the Σ99 (771)[1-10] symmetric tilt grain boundary in fcc Rh by LAK + Landauer transport (remark: the same calculation in r2SCAN missed its lab check; a lower structure may exist) => specific resistance 0.362 fΩ m², mean electron reflection probability 45.9 %, Landauer conductance per area 1.266 ×10¹⁵ S/m²
SiCl2OC(CH3)(CHC(CH3)(O))* → acac* + SiCl2* on Ni/Si-terminated NiSi(111), acac: acetylacetonate by harmonic transition-state theory on RPBE//rev-vdW-DF2 (remark: the surface itself rearranges) => log10 of the forward rate constant in s⁻¹ (200 °C) 6.1, log10 of the forward rate constant in s⁻¹ (300 °C) 7.5, log10 of the forward rate constant in s⁻¹ (400 °C) 8.5
InGaZnO4 quenched into the amorphous state at 270 K ps⁻¹, Zn atom (bonded to 4 O; 3.36 Å from the defect) at an O vacancy holding two H (charge 0; as two H on metals; the missing O was bonded to 1 In, 1 Ga and 2 Zn; nearest metals Ga at 1.9 Å, Zn at 2.1 Å, Zn at 3.1 Å, In at 3.3 Å and In at 3.4 Å) by LAK on r²SCAN geometries (remark: such values missed their lab check; a learned potential made the glass; includes a lasting rearrangement of the glass) => quadrupole coupling C_Q of ⁶⁷Zn 25.4 MHz
gas-phase adduct of CoCl2 with N2H4 preceding protonolysis to Co(NH2NH)Cl and HCl, multiplicity = 4 by r²SCAN-D4//ωB97X-D3(BJ) (remark: not checked against measurements) => enthalpy at 298 K relative to the separated reactants -123.9 kJ/mol
amorphous In-Ga-Zn oxide (In:Ga:Zn = 5:1:3), O atom (neighbours Zn at 1.97 Å (which has 4 O), In at 2.13 Å (5 O), In at 2.22 Å (4 O), In at 2.35 Å (6 O); 2.66 Å from the defect) at an O vacancy (charge 0; the missing O was bonded to 3 In and 1 Ga; nearest metals In at 2.0 Å, In at 2.1 Å, In at 2.3 Å, Ga at 2.6 Å and In at 3.5 Å), 1 eV broadening, energy scale calibrated to ZnO's measured peak by r²SCAN with half a core hole (remark: such values missed their lab check; a learned potential made the glass; it may ionize in a larger cell) => onset of the O K-edge absorption (where the cross-section reaches 0.25 Mb) 530.89 eV, centroid of the O K-edge absorption (over 528 to 548 eV) 538.17 eV, peak energy of the O K-edge absorption (1st of 3 peaks) 533.6 eV, peak energy of the O K-edge absorption (2nd of 3 peaks) 535.4 eV, peak energy of the O K-edge absorption (3rd of 3 peaks) 538.7 eV
dissociation of adsorbed cyclo[CH2CH2CH2CH2CHCH] into cyclo[CH2CH2CH2CHCHCH]* and H* on N/Ti-terminated TiN(100) by optB88-vdW//rev-vdW-DF2 (remark: not checked against measurements) => reaction energy (each species adsorbed separately) 0.50 eV
Co(CH2CHCH2)(CO)2* → Co(CH2CHCH2)(CO)* + CO* on Co(0001) by harmonic transition-state theory on optB88-vdW//rev-vdW-DF2 (remark: the same calculation in rev-vdW-DF2 missed its lab check on barriers; the saddle has no imaginary mode on a rigid slab) => log10 of the forward rate constant in s⁻¹ (200 °C) 10.7, log10 of the forward rate constant in s⁻¹ (300 °C) 11.2, log10 of the forward rate constant in s⁻¹ (400 °C) 11.5, log10 of the backward rate constant in s⁻¹ (300 °C, per site at unit coverages) 10.1
aminated m-HfO2(001) (3.8 μ-NH2 and 3.8 μ-OH per nm²), reaction N-H* + SiMe3(NMe2) → N-SiMe3* + HNMe2 (SiMe3(NMe2) = (dimethylamino)trimethylsilane), lateral cell area 1.06 nm², under 10 Pa of gas by transition-state theory on r²SCAN+rVV10 (remark: this method missed its lab check on sticking probabilities; a lower path may exist; the slab has a lower form) => Arrhenius activation energy of the reaction from the adsorbed state (250 °C) 1.55 eV, log10 of the prefactor of the reaction from the adsorbed state in s⁻¹ (250 °C) 10.9, log10 of the rate constant of the reaction from the adsorbed state in s⁻¹ (250 °C) -4.1, log10 of the reverse rate constant in s⁻¹ (250 °C) -4.2, log10 of the reaction probability per collision (250 °C) -15.6
Cl-exchanged β-Si3N4(0001) (initially 6.0 NH2 and 6.0 NH per nm², 6.0 NH2 per nm² replaced by Cl), 1.50 nm² surface cell by HSE06//r²SCAN+rVV10 => shift of the vacuum level from the unmodified surface (against the potential deep in the slab) 2.28 eV
OH-terminated amorphous SiO2 (4.1 OH nm⁻²), reaction O-H* + RuCp2 → O-Ru(C5H5)* + CpH (RuCp2 = bis(cyclopentadienyl)ruthenium), 1.45 nm² supercell by rev-vdW-DF2//r²SCAN+rVV10 (remark: r2SCAN+rVV10 missed its lab check on barriers; one patch of a glass that a learned potential made; the adsorbed and transition states count from slightly different forms of the surface; the reference surface relaxed to a lower form; the slab has a lower form) => activation barrier (from the adsorbed state) 1.57 eV
Cl-covered Ge(001)-2×1, reaction H(g) + Cl* → HCl(g) (abstraction by a radical) at a surface Ge atom, 2.56 nm² surface cell by r²SCAN+rVV10 (remark: not checked against measurements) => adsorption energy before reaction (negative if bound) -0.07 eV, reaction energy (from the separated reactants to the separated products) -0.93 eV, reaction energy (from the separated reactants to the adsorbed products, before desorption) -1.16 eV, desorption energy of the gaseous product 0.24 eV
amorphous mixed oxide of indium, gallium and zinc in the atomic proportions 3:2:1, O atom (bonded to 3 In and 1 Ga; 3.43 Å from the defect) at interstitial H (charge +1; as a hydroxyl; nearest metals Zn at 2.4 Å, Ga at 2.5 Å, In at 2.6 Å, In at 2.9 Å and Ga at 3.0 Å) by r2SCAN (remark: not checked against measurements; a learned potential made the glass; without the cell's charged background, about 0.2 eV higher per unit of positive charge; with the core hole its sign may differ) => initial-state O 1s binding-energy shift (relative to its element's mean in the defect-free film) 0.37 eV, initial-state O 1s binding-energy shift (relative to the same atom without the defect) 0.06 eV
Al(hfac)Cl2 adsorbed on Al-terminated θ-CuAl2(001), hfac: hexafluoroacetylacetonate by rev-vdW-DF2 => zero-point energy change on adsorption -0.05 eV, net Bader charge on the adsorbate -1.90 e, work function change on adsorption (one adsorbate per 1.83 nm²) 0.55 eV, highest harmonic wavenumber of the adsorbate 3084 cm-1
Fe adatom on free-standing O-doped 1H-WS2 monolayer (one upper-face S replaced by O), adsorption site on approach from below by r²SCAN+rVV10 => Bader charge of Fe 0.67 e, Hirshfeld moment of Fe 2.28 μB, net spin moment 2 μB, shortest Fe-S distance 2.14 Å, shortest Fe-W distance 2.53 Å
gaseous SiH2(SH)⁺, singlet, cation of: dihydrido(sulfanyl)silicon by ωB97X-D3(BJ) => Hirshfeld charge on the Si atom 0.68 e, Hirshfeld charge on each lone H on the central Si 0.02 e, Hirshfeld charge on the sulfanyl ligand 0.27 e
amorphous mixed oxide of indium, gallium and zinc in the atomic proportions 2:1:2, Zn atom (bonded to 4 O at 1.97 to 2.07 Å), sample 1, generated by quenching, no defect introduced by LAK on r²SCAN geometries (remark: such values missed their lab check; a learned potential made the glass) => quadrupole coupling C_Q of ⁶⁷Zn 33.5 MHz
α-Al2O3, Ir_Al center, total magnetic moment 2 μB for q = -2 and 1 μB for q = -3 by HSE06 (remark: one charge is never the lowest (negative U); the spin is unsure; one vibration describes it poorly; such values missed their lab check) => Huang Rhys factor (charge -2, from the geometry of charge -3) 100, effective phonon energy (charge -2, along the -2/-3 configuration coordinate) 22 meV, effective phonon energy (charge -3, along the -2/-3 configuration coordinate) 30 meV, emission width at 0 K (hole capture at charge -3) 0.57 eV
gaseous HNEtMe, name: ethylmethylamine by binary-encounter-Bethe (BEB) theory on Hartree-Fock orbitals with an ωB97M-V threshold (remark: not checked against measurements) => total electron-impact ionization cross section at 70 eV 10.8 Å², total electron-impact ionization cross section at 100 eV 10.6 Å², total electron-impact ionization cross section at 200 eV 8.44 Å², total electron-impact ionization cross section at 500 eV 4.96 Å², total electron-impact ionization cross section at 1000 eV 3.00 Å²
amorphous mixed oxide of indium, gallium and zinc in the atomic proportions 1:3:2, O atom (neighbours Zn at 1.94 Å (which has 4 O), In at 2.07 Å (5 O), Zn at 2.07 Å (5 O), In at 2.12 Å (5 O); 2.98 Å from the defect) at an O vacancy (charge +1; the missing O was bonded to 1 In and 2 Zn; nearest metals In at 2.0 Å, Zn at 2.0 Å, Zn at 2.5 Å, In at 3.4 Å and In at 3.4 Å) by HSE06 on r²SCAN geometries (remark: a learned potential made the glass; this form is never the stable one in HSE06) => net s spin on the atom (in its PAW sphere) 0.007 electrons, net p spin on the atom (in its PAW sphere) 0.052 electrons
(433) twinning boundary of C11b WSi2 by LAK + Landauer transport (remark: the same calculation in r2SCAN missed its lab check on pure metals' clean boundaries; sensitive to the cell, as the crystal has few channels) => specific resistance 15.7 fΩ m², mean electron reflection probability 67.8 %, Landauer conductance per area 0.04330 ×10¹⁵ S/m²
the gas-phase reaction SiH3(OiPr) → SiH3(OH) + propene by transition-state theory on CCSD(T)//PBE0-D3(BJ) (remark: not checked against measurements) => log10 of the high-pressure rate constant in s⁻¹ (200 °C) -15.0, log10 of the high-pressure rate constant in s⁻¹ (300 °C) -10.0, log10 of the high-pressure rate constant in s⁻¹ (400 °C) -6.4
initially clean InP(110) after adsorption of 2.7 H atoms per nm², removal of one surface atom as InH(g), 1.47 nm² surface cell by HSE06//r²SCAN+rVV10 (remark: not checked against measurements; an upper bound) => removal energy (at the easiest site found, with any ligands taken from the surface) 3.72 eV
OH-terminated amorphous Ta2O5 (4.7 OH nm⁻²), reaction Ru(chd)(CO)3 → Ru(chd)(CO)2* + CO (Ru(chd)(CO)3 = tricarbonyl(1,3-cyclohexadiene)ruthenium), 1.27 nm² supercell by ωB97M-V//r²SCAN+rVV10 (remark: not checked against measurements; one patch of a glass that a learned potential made; the slab has a lower form) => reaction energy (from the separated reactants to the adsorbed products) -0.01 eV, reaction energy (from the separated reactants to the separated products) 0.15 eV, desorption energy of the gaseous product 0.16 eV
interstitial H near the interface of pseudomorphic Al0.25Ga0.75N on GaN(0001), 2.7 Å into the GaN from interface 1, the Ga face, (0001), of GaN against Al0.25Ga0.75N, bonded to 1 Ga + 1 N at charge +1, bonded to 3 Ga at charge -1 by HSE06 (remark: one site in one model) => net spin moment (charge state 0) 1 μB, intrinsic atomic orbital (IAO) charge of the H atom (charge state 0) 0.05 e, largest Hirshfeld spin of one atom, on H (charge state 0) 0.36 μB